crystal  space group  system  experiment  method  calculated band gap [eV]
InGaZnO4 (indium gallium zinc oxide)  R3m, #160  +2.4% biaxial strain in the (0001) plane, other dimensions held  unstrained InGaZnO4 (R-3m): band gap = 3.5 eV (single crystal)  hybrid DFT (HSE06)  2.60